Calculated properties

[r2SCAN ΔSCF on HSE06 geometries] non-crystalline Al₂O₃ layer over a non-crystalline InGaZn₄O₇ underlayer, O atom (bonded to 1 H at 0.96 Å, 1 Zn at 1.92 Å and 1 In at 2.19 Å; bonded to the added H; 5.9 Å into the amorphous InGaZn4O7 from the interface) at Sn on Zn's site with added H (charge +1; 6.2 Å into the amorphous InGaZn4O7 from the interface) in a stack (remark: atoms' shifts narrowly missed their lab check; one small model of the interface; includes a wider rearrangement of the stack): O 1s core-level shift relative to the same atom in the defect-free structure = 2.11 eV
[r2SCAN ΔSCF on HSE06 geometries] (100)-oriented orthorhombic Hf₀.₅Zr₀.₅O₂ on amorphous SiO₂, O atom (bonded to 1 O at 1.46 Å, 2 Hf at 2.10 to 2.29 Å and 1 Zr at 2.21 Å; 2.5 Å from the defect's centre; 2.1 Å into the orthorhombic Hf0.5Zr0.5O2 from the interface) at an O vacancy with added 2 F (charge +2; 0.3 Å into the orthorhombic Hf0.5Zr0.5O2 from the interface) in a stack (remark: atoms' shifts narrowly missed their lab check; one small model of the interface; the alloy is an ordered stand-in; the defect has rebonded away from its first site; a final state kept from drawing electrons into an empty level): O 1s XPS shift relative to the mean line of pristine orthorhombic Hf₀.₅Zr₀.₅O₂ = 3.30 eV
[PBEsol ΔSCF on r2SCAN+rVV10 geometries] pristine Ir(111), O atom (in C10H9Co2O4; bonded to C; O-C 1.14 Å; one of 2 alike) of reacted dicobalt hexacarbonyl tert-butylacetylene (split into C10H9Co2O4 (on Ir), 2 × CO (on Ir) and H (on Ir)), coverage 0.63 per nm² (remark: not checked against measurements; other products may be lower; a charge-transfer final state, so the main line may lie higher): ΔEB(O 1s) + Φ(adsorbate-free surface), relative to gaseous Co2(CO)6(HC≡CtBu), O bonded to C = -1.59 eV
[HSE06 ΔSCF on r2SCAN geometries] In₂O₃ in the amorphous phase, O atom (of a hydroxyl; neighbours In at 2.23 Å (which has 5 O), In at 2.27 Å (6 O), In at 2.42 Å (6 O); H at 0.993 Å; 0.99 Å from the defect) at interstitial H (charge -1; as a hydroxyl; nearest metals In at 2.6 Å, In at 2.7 Å, In at 2.7 Å, In at 2.8 Å and In at 2.9 Å) (remark: a learned potential made the glass; it may ionize in a larger cell; metals trap two of the electrons, and in HSE06 such forms are almost never as stable as charge +1; includes a lasting rearrangement of the glass; without the cell's charged background, about 0.2 eV higher per unit of positive charge): XPS chemical shift ΔEb of the O 1s level relative to its mean in the defect-free film = 0.58 eV
[HSE06 ΔSCF on HSE06+D3(BJ) geometries] amorphous HfO₂/monolayer WSe₂ stack, O atom (bonded to 1 Se at 1.72 Å and 1 Hf at 2.12 Å with an angle of 155°; 0.0 Å from the defect's centre; 0.3 Å into the amorphous HfO2 from the interface) at an O dangling bond (backed by one Hf) (charge +1; 0.3 Å into the amorphous HfO2 from the interface) in a stack (remark: atoms' shifts narrowly missed their lab check; one small model of the interface; includes a wider rearrangement of the stack; atoms move off their sites): O 1s core-level shift relative to the same atom in the defect-free structure = 0.61 eV
[r2SCAN ΔSCF on r2SCAN+rVV10 geometries] hydroxyl-covered wurtzite-type ZnO(0001) bearing 5.6 bridge-bonded OH groups per square nanometer, O atom (in C2H7O3Sn; bonded to C and Sn, and to Zn of the surface) of the adsorbed product of the step O-Sn(OMe)3* + H2O → O-Sn(OH)(OMe)2* + MeOH (earlier: Sn(OMe)4 monomer binds at O-H and loses OMe as MeOH), coverage 0.92 per nm² (remark: not checked against measurements; the slab has an unscreened polarization field; the product may have lower forms): core-level O 1s binding-energy shift (relative to O bonded to C and Sn in gaseous Sn(OMe)4) = -2.47 eV, initial-state part of the O 1s shift (relative to O bonded to C and Sn in gaseous Sn(OMe)4) = -1.26 eV, final-state (screening) part of the O 1s shift (relative to O bonded to C and Sn in gaseous Sn(OMe)4) = -1.21 eV
[PBEsol ΔSCF on HSE06 geometries] amorphous HfO2 on amorphous SiO2, O atom (bonded to 1 H at 0.98 Å, 1 Si at 1.66 Å and 1 Hf at 2.35 Å; bonded to the added H; 0.7 Å into the amorphous SiO2 from the interface) at interstitial H (charge +1; 0.9 Å into the amorphous SiO2 from the interface) in a stack (remark: atoms' shifts narrowly missed their lab check; one small model of the interface; includes this model's interface dipole): core-level shift (CLS) of O 1s from its mean binding energy inside the pristine (defect-free) amorphous HfO₂ = 2.86 eV, initial-state contribution to the O 1s core-level shift relative to the mean line position inside defect-free amorphous HfO₂ = 1.48 eV, final-state contribution to the O 1s core-level shift relative to the mean line inside defect-free amorphous HfO₂ = 1.38 eV
[r2SCAN ΔSCF] amorphous mixed oxide of indium, gallium and zinc in the atomic proportions 1:1:2, O atom (neighbours Zn at 1.93 Å (which has 4 O), Zn at 1.96 Å (4 O), In at 2.03 Å (5 O); 3.91 Å from the defect) at an O vacancy holding one H (charge +1; as H on metal; the missing O was bonded to 1 In and 2 Zn; nearest metals Zn at 1.9 Å, Zn at 1.9 Å, In at 2.8 Å, Ga at 3.2 Å and Ga at 3.4 Å) (remark: not checked against measurements; a learned potential made the glass; without the cell's charged background, about 0.2 eV higher per unit of positive charge): XPS chemical shift ΔEb of the O 1s level relative to its mean in the defect-free film = -0.19 eV
[LAK ΔSCF on r2SCAN geometries] amorphous InGaZnO4 of low density (5.53 g/cm³), O atom (neighbours Zn at 1.92 Å (which has 3 O), In at 2.07 Å (6 O), In at 2.14 Å (4 O); 2.65 Å from the defect) at an O vacancy with one H 2.2 Å away (charge -1; as H on metal; the missing O was bonded to 2 In and 1 Ga; the metals nearest to the vacant site are In at 1.4 Å, In at 1.9 Å, Ga at 2.9 Å, Zn at 3.0 Å and Ga at 3.1 Å) (remark: not checked against measurements; a learned potential made the glass; it may ionize in a larger cell; metals trap two of the electrons, and in HSE06 such forms are almost never as stable as charge +1; without the cell's charged background, about 0.2 eV higher per unit of positive charge): XPS chemical shift ΔEb of the O 1s level relative to its mean in the defect-free film = -1.01 eV
[HSE06 ΔSCF] Al2O3 on GaN(0001), O atom (bonded to 3 Al at 1.73 to 1.86 Å; 2.4 Å from the defect's centre; 3.4 Å into the amorphous Al2O3 from the interface at the N face (000-1) of GaN) at interstitial H (charge -1; 5.2 Å into the amorphous Al2O3 from the interface at the Ga face (0001) of GaN) in a stack (remark: atoms' shifts narrowly missed their lab check; one small model of the interface; the glass has partly ordered; atoms move off their sites): O 1s core-level shift relative to the same atom in the defect-free structure = -0.97 eV
[r2SCAN ΔSCF] amorphous GaZnO_x (Ga/Zn = 1/2), O atom (neighbours Ga at 1.89 Å (which has 4 O), Ga at 1.90 Å (4 O), Zn at 2.07 Å (4 O)), defect-free, quenched sample 7 (remark: not checked against measurements; a learned potential made the glass): XPS chemical shift ΔEb of the O 1s level relative to its mean in the defect-free film = 0.26 eV
[r2SCAN ΔSCF on HSE06 geometries] SiO₂/Si(001) interface at a compressive biaxial strain of 1.5%, O atom (bonded to 2 Si at 1.60 to 1.62 Å with an angle of 146°; 3.3 Å from the defect's centre; 4.3 Å into the amorphous SiO2 from the other interface) at interstitial H (charge -1; 5.1 Å into the amorphous SiO2 from the interface) in a stack (remark: atoms' shifts narrowly missed their lab check; one small model of the interface): core-level shift (CLS) of O 1s from its mean binding energy inside the pristine (defect-free) amorphous SiO₂ = -1.12 eV
[r2SCAN ΔSCF] amorphous SiO2 between Ru(0001) electrodes with 1.1 more O per nm², O atom (bonded to 1 Nb at 1.80 Å and 1 Ru at 2.05 Å with an angle of 98°; bonded to the added Nb; 2.1 Å into the amorphous SiO2 from the electrode's outer plane) at Nb on Si's site (2.5 Å into the amorphous SiO2 from the electrode's outer plane) in a stack (remark: atoms' shifts narrowly missed their lab check; one small model of the interface; the shift's zero is unsure by a few tenths of an eV): shift in the oxygen 1s core-electron binding energy from its mean between 3 and 5.5 Å from the metal in defect-free amorphous SiO₂ = -2.25 eV
[PBEsol ΔSCF on HSE06 geometries] amorphous Al2O3 on bixbyite In2O3(001), O atom (bonded to 4 Al at 1.86 to 1.95 Å; 5.0 Å from the defect's centre; 5.2 Å into the amorphous Al2O3 from the interface) at an O vacancy (charge +2; 1.9 Å into the amorphous Al2O3 from the interface) in a stack (remark: atoms' shifts narrowly missed their lab check; one small model of the interface; includes a wider rearrangement of the stack): O 1s core-level shift relative to the same atom in the defect-free structure = 1.41 eV, initial-state contribution to the O 1s core-level shift relative to the same atom without the defect = 1.45 eV, final-state contribution to the O 1s core-level shift relative to the same atom without the defect = -0.04 eV
[PBEsol ΔSCF on HSE06 geometries] non-crystalline HfO₂ layer over a non-crystalline In₃GaZn₂O₈ underlayer, O atom (bonded to 1 Ga at 1.94 Å, 2 In at 2.20 to 2.24 Å and 1 Hf at 2.37 Å; 4.3 Å from the defect's centre; 1.1 Å into the amorphous In3GaZn2O8 from the interface) at an O vacancy (charge +2; 0.5 Å into the amorphous In3GaZn2O8 from the interface) in a stack (remark: atoms' shifts narrowly missed their lab check; one small model of the interface; includes a wider rearrangement of the stack): core-level shift (CLS) of O 1s from its mean binding energy inside the pristine (defect-free) amorphous In₃GaZn₂O₈ = 0.60 eV, initial-state contribution to the O 1s core-level shift relative to the mean line position inside defect-free amorphous In₃GaZn₂O₈ = 0.72 eV, final-state contribution to the O 1s core-level shift relative to the mean line inside defect-free amorphous In₃GaZn₂O₈ = -0.12 eV
[r2SCAN ΔSCF on r2SCAN+rVV10 geometries] bare anatase TiO2(101), O atom (bonded to Ru; one of 2 alike) of intact adsorbed RuO4, coverage 0.86 per nm² (remark: not checked against measurements; less sure, as electrons probably drifted into a level that the hole pulls down): O 1s core-level shift (CLS) from the line of O bound to Ru in gas-phase RuO₄ = -1.39 eV, final-state effect on the O 1s core-electron binding energy shift from O bonded to Ru in gaseous RuO₄ = -2.21 eV